Simulation summary

We ran HSE06 hybrid DFT on chalcopyrite silver gallium sulfide (I-42d) (+1.6% equibiaxial strain in (110), other strain components zero) and found that its electron effective mass is 0.19 m_e.
When C2H8ClNOGe (P-1) (at 3 GPa) is calculated with rev-vdW-DF2, the electron effective mass is 1.17 m_e.